Task: estimate the HSE06 result for Hf2InK2O2N3 (R-3m) (temperature: 300).
Answer: lattice thermal conductivity in its best direction at 300 K by the Boltzmann equation in HSE06 15.02 W/(m K), mean lattice thermal conductivity with one isotope of each element at 300 K by the Boltzmann equation in HSE06 11.03 W/(m K), share of the heat-carrying phonons' scattering that is by four-phonon collisions at 300 K by the Boltzmann equation in HSE06 8.5 %, free path beyond which half of the heat is carried at 300 K by the Boltzmann equation in HSE06 21.5 nm, lattice thermal conductivity along a at 300 K by the Boltzmann equation in HSE06 15.02 W/(m K) and lattice thermal conductivity along b at 300 K by the Boltzmann equation in HSE06 15.02 W/(m K)

Q: What does r2SCAN give for Ba2K3P (R-3m) (remark: the magnetic order is undecided)?
A: The magnetic moment is 0.08 μB/atom.

Task: estimate the HSE06 result for NbBa2Li3N4 (C2/c).
Answer: calculated least direct gap 3.56 eV, calculated band gap with spin-orbit coupling 3.43 eV, density 4.83 g/cm³ and energy above competing phases 4 meV/atom

Task: estimate the r2SCAN result for MnLa3O7 (Cmcm).
Answer: magnetic moment 0.18 μB/atom